Simulation summary

Crystal	Space group	Theory	Shear modulus [GPa]	Young's modulus [GPa]
BaSnSb<sub>2</sub>	P2<sub>1</sub>/m	r2SCAN+rVV10	22	55
Bi<sub>2</sub>Mg<sub>4</sub>O<sub>9</sub>	P-3c1	DFT (r2SCAN)	77	195
Na<sub>2</sub>Au<sub>3</sub>Ga<sub>5</sub>	Cmc2<sub>1</sub>	DFT (r2SCAN)	15	43
orthorhombic CaPbO<sub>3</sub>	-	r2SCAN+rVV10	59	154
Na12Co4SiO4(CO3)4(PO4)3	P1	r2SCAN+U	22	60
Hf3AlC	Cmcm	DFT-PBEsol	104	253
cubic LiZnSb	-	DFT (r2SCAN)	32	78
Hf<sub>2</sub>ZnAl<sub>3</sub>	R-3m	DFT (r2SCAN)	107	250
Mg<sub>3</sub>Mn<sub>4</sub>Si<sub>4</sub>	Immm	DFT (r2SCAN)	40	102
Cs<sub>2</sub>TeO<sub>4</sub>	Pnma	r2SCAN+rVV10	10	27
Bi<sub>2</sub>FeO<sub>6</sub>	P4<sub>2</sub>/mnm	r2SCAN+U	64	169
Ca<sub>8</sub>CrMo<sub>15</sub>O<sub>32</sub>	C2/m	r2SCAN+U	26	75
NaCl-type CeP	-	r2SCAN+rVV10	53	125
Hf3ZrTc2	P4/mmm	DFT (r2SCAN)	65	168
Mg3Hg2Se5	I-4m2	DFT (r2SCAN)	16	43
NiO6TeTi	P42nm, tetragonal	r2SCAN+U	97	251
Hg<sub>16</sub>Cd<sub>15</sub>PtO<sub>16</sub>Se<sub>16</sub>	P1	DFT (r2SCAN)	13	36
Ba<sub>2</sub>MnO<sub>4</sub>	I4/mmm	DFT (r2SCAN)	56	144
CrB-type ScSi	-	DFT (r2SCAN)	76	185
BeAl2SiN4	I-42m	r2SCAN+rVV10	149	365
BaZrTeO<sub>6</sub>	P312	DFT (r2SCAN)	37	99
YPS<sub>4</sub>	I4<sub>1</sub>/acd	r2SCAN+rVV10	26	66
Pr<sub>2</sub>BiVO<sub>8</sub>	I-4m2	DFT (r2SCAN)	34	93
PrSn3	Pm-3m	DFT (LDA)	25	67
RbHgI<sub>3</sub>	P2<sub>1</sub>/c	r2SCAN+rVV10	5	12
Fe<sub>2</sub>Co<sub>3</sub>Si	Cmmm	DFT (r2SCAN)	118	298
Sc5As3	Pnma	DFT (r2SCAN)	50	126
Sc2Mg3Co	P4/mmm	DFT (r2SCAN)	41	99
Cu<sub>4</sub>Zn<sub>3</sub>Ga<sub>2</sub>	P4/mmm	DFT (r2SCAN)	41	110
BaAl<sub>3</sub>Si	I4mm	DFT (r2SCAN)	39	96
Bi<sub>3</sub>SbTe<sub>6</sub>	P2<sub>1</sub>/m	r2SCAN+rVV10	8	22
Ba<sub>16</sub>Mn<sub>7</sub>SnI<sub>48</sub>	P-1	r2SCAN+U+rVV10	9	24